ωB97M-V/SMD//B3LYP-D4 with no outer waters gives the [Mn(C<sub>6</sub>H<sub>4</sub>O<sub>2</sub>)<sub>2</sub>(H<sub>2</sub>O)]²⁻ anion in water (distorted trigonal bipyramidal, sextet, ligand bound by 4 phenolic O; ligand, in any protonation state: catecholate) a highest occupied orbital eigenvalue ε<sub>H</sub> of -6.826 eV, a LUMO energy (may be a diffuse state) of 0.910 eV, a Gibbs energy of solvation in a continuum solvent of -707.6 kJ mol⁻¹ and an electric dipole moment with respect to the center of mass of 3.54 D.

ωB97M-V/SMD//B3LYP-D4 with no outer waters predicts that the aqueous species Bi(C<sub>3</sub>H<sub>4</sub>N<sub>2</sub>)<sub>2</sub>(H<sub>2</sub>O)<sub>6</sub>³⁺ (distorted dodecahedral, singlet, ligand bound by 2 ring N, protonated at ring N ×2; ligand, in any protonation state: pyrazole) has a highest occupied orbital eigenvalue ε<sub>H</sub> of -10.084 eV, a LUMO energy (may be a diffuse state) of 0.282 eV, a Gibbs energy of solvation in a continuum solvent of -1619.8 kJ mol⁻¹ and an electric dipole moment with respect to the center of mass of 13.60 D.

ωB97M-V/SMD//B3LYP-D4 with no outer waters predicts that [Ti(C<sub>4</sub>H<sub>4</sub>O<sub>6</sub>)(H<sub>2</sub>O)<sub>4</sub>]⁺ dissolved in water (octahedral, doublet, ligand bound by 1 alcohol O and 1 carboxyl O, protonated at alcohol O and carboxyl O; ligand, in any protonation state: L-tartrate) has a highest occupied orbital eigenvalue ε<sub>H</sub> of -8.480 eV, a LUMO energy (may be a diffuse state) of 0.408 eV, a Gibbs energy of solvation in a continuum solvent of -507.7 kJ mol⁻¹ and an electric dipole moment with respect to the center of mass of 24.77 D.

ωB97M-V/SMD//B3LYP-D4 with no outer waters gives [Au(C<sub>2</sub>O<sub>4</sub>)<sub>2</sub>]− in water (square planar, singlet, ligand bound by 4 carboxyl O; ligand, in any protonation state: oxalate) a highest occupied orbital eigenvalue ε<sub>H</sub> of -10.531 eV, a LUMO energy (may be a diffuse state) of -1.559 eV, a Gibbs energy of solvation in a continuum solvent of -199.3 kJ mol⁻¹ and an electric dipole moment with respect to the center of mass of 0.03 D.